Calculated properties

compound & functional & remark & result \\
\hline
cubic CdS(110)/monoclinic SrBi2O4(100) stack & r2SCAN+rVV10 & - & work of interfacial separation 0.477 J m⁻²; shortest interatomic distance across the interface 2.38 angstrom; dipole potential step across the interface 1.78 eV \\
Fd-3m Si(110) on Fd-3m Bi2Sn2O7(110) & r2SCAN+rVV10 & - & work of interfacial separation 1.60 J m⁻²; shortest interatomic distance across the interface 1.64 angstrom; dipole potential step across the interface 0.130 eV \\
1T'-MoTe2(001)/fcc Cu(100) stack, lattice match 2 & r2SCAN+rVV10 & - & work of interfacial separation 1.13 J m⁻²; shortest interatomic distance across the interface 2.52 angstrom; Φ(film) − Φ(substrate) 0.0552 eV \\
R-3m Ti5Al2C3(0001) on C2/m As2Te3(100) & r2SCAN+rVV10 & this method failed a lab check: work of separation & work of interfacial separation 3.20 J m⁻² \\
I4/mmm Sr2ZnN2(001) on Cmcm MgTi2O5(001) & r2SCAN+rVV10 & - & work of interfacial separation 1.38 J m⁻²; shortest interatomic distance across the interface 1.86 angstrom; dipole potential step across the interface -2.73 eV \\
Pmmn RuB2(110) on Pnma SrY2O4(001) & r2SCAN+rVV10 & this method failed a lab check: work of separation & work of interfacial separation 1.95 J m⁻² \\
Fm-3m ScSe(100) on Cmc21 Bi2GeO5(110), fit 2 & r2SCAN+rVV10 & this method failed a lab check: work of separation & work of interfacial separation 1.39 J m⁻² \\
cubic CrN(100)/cubic GaAs(110) stack & r2SCAN+rVV10 & - & work of interfacial separation 0.730 J m⁻²; shortest interatomic distance across the interface 2.57 angstrom; dipole potential step across the interface -0.649 eV \\
brownmillerite Ba2In2O5(100)/cubic InP(110) stack, lattice match 2 & r2SCAN+rVV10 & - & work of interfacial separation 1.92 J m⁻²; shortest interatomic distance across the interface 2.05 angstrom; dipole potential step across the interface -0.728 eV \\
P6/mmm NbB2(10-11) on C2/m Al2O3(100) & r2SCAN+rVV10 & this method failed a lab check: work of separation & work of interfacial separation 0.746 J m⁻² \\
fcc Al(111)/hexagonal WN(0001) stack & r2SCAN+rVV10 & - & work of interfacial separation 5.30 J m⁻²; shortest interatomic distance across the interface 2.74 angstrom; Φ(film) − Φ(substrate) -1.16 eV \\
rhombohedral CuInO2(11-20)/tetragonal BaTiO3(110) stack & r2SCAN+rVV10 & - & work of interfacial separation 1.40 J m⁻²; shortest interatomic distance across the interface 2.05 angstrom; dipole potential step across the interface 0.644 eV \\